Simulation summary

## Au₃Hf₂ (101) in P4/nmm, 10.2 Å film
r²SCAN results
electron work function: 3.88 eV

## CrV₅ (100) in Cmmm, 8.3 Å film
r²SCAN results
⟨dNN⟩: 2.407 Å
slab thickness d between the centres of the outermost atoms: 6.027 Å
minimum distance between any two atoms: 2.280 Å

## K₃H₂F in I4/mmm, O incorporated on the F sublattice (OF), 1 in 9
B1WC results
calculated largest eigenvalue gap in the neighborhood of the Fermi level: 3.494 eV
calculated energy gap between occupied and unoccupied states: 1.562 eV
net spin magnetisation per cell: 1 μB
largest single-site spin moment (m_max): 0.723 μB

## K2Ag2ZrTe4 in C222
r²SCAN results
average volume per atom: 34.2 Å³ per atom

## Hf₂MgC in R-3m, N incorporated on the C sublattice (NC), 1 in 13
HSE06 results
ΔE_sub: -1.41 eV

## Ag₂SrBaTe₂F₂ in P4mm, Bi incorporated on the Te sublattice (BiTe) (site 2 of 2), 1 in 8
Hartree-Fock results
remark: doubtful
net spin magnetisation per cell: 1 μB

## MgRb₂Cl₂Br₂ (100) in I4/mmm, 12.5 Å film
GGA-PBEsol results
electron affinity (EA): 1.97 eV

## CoSeBr in Pmmn, freestanding sheet, 2 layers
r2SCAN+rVV10 results
density of electronic states g(E) within roughly 0.2 eV on either side of the Fermi level: 0.225 states/eV per atom
largest single-site spin moment (m_max): 0.202 μB

## NiAgBi2 in P-3m1
HSE06 results
density of electronic states g(E) within roughly 0.2 eV on either side of the Fermi level: 0.313 states/eV per atom
mean magnitude of the group velocity on the Fermi surface: 8.847 10⁵ m/s

## V2CrS6 in C2/m
LDA results
density of electronic states g(E) within roughly 0.2 eV on either side of the Fermi level: 0.728 states/eV per atom
degree of spin polarisation around EF: -0.91 %
largest single-site spin moment (m_max): 1.925 μB

## tetragonal TaAgO₃ (101), 4.8 Å film
r²SCAN results
remark: doubtful: the cells may differ in a second way, such as a distortion that only some of them made, so their differences needn't come from the stated change
electron affinity (EA): 3.85 eV

## MnSrSb₂ (100) in P4/nmm, 6.5 Å film
SCAN+rVV10 results
remark: not the ground state
electron work function: 3.53 eV

## ZrHf₆CN₆ in R3m, neutral vacant N site (VN) (site 6 of 6), 42-atom cell
HISS results
density of electronic states g(E) within roughly 0.4 eV on either side of the Fermi level: 0.236 states/eV per atom

## Ni₂HfSi₂ in I4/mmm, Ag incorporated on the Hf sublattice (AgHf), 1 in 5
r²SCAN results
density of electronic states g(E) within roughly 0.4 eV on either side of the Fermi level: 0.515 states/eV per atom

## Hf₂CSi (11-20) in P6₃/mmc, 6.5 Å film
HISS results
remark: doubtful
density of electronic states g(E) within roughly 0.2 eV on either side of the Fermi level: 0.462 states/eV per atom

## Zr2Pt3S5Se5 in P3m1
HSE06+D3(BJ) results
calculated largest eigenvalue gap in the neighborhood of the Fermi level: 0.589 eV
calculated energy gap between occupied and unoccupied states: 0.589 eV